| formula | space group | case | method | mean atomic volume [Å3/atom] |
|---|---|---|---|---|
| NiCoSi4 | P4/mmm, tetragonal | +1.5% [001] uniaxial strain | PET-MAD-S 1.6 (machine-learned potential) | 13 |
| GaAl2SbAs2 | I-4m2 | at 2 GPa | r²SCAN+D3(BJ) | 24 |
| AuCu2 | I4/mmm | - | BLYP | 15 |
| Fe3Li3TeO8 | R-3m, rhombohedral | - | CHGNet 0.3.0 (machine-learned potential) | 11 |
| Ru3Gd5Be2 | I2_13, cubic | - | PBE+U | 21 |
| SnPbSTe | R3m, rhombohedral | - | PBEsol | 28 |
| ordered Ga0.5Al0.5P0.5As0.5 | R3m, rhombohedral | - | PBEsol | 22 |
| ordered Ge0.75Si0.25 | P3m1, trigonal | ε_biax = -2.25% in the (0001) plane | Tersoff (force field) | 21 |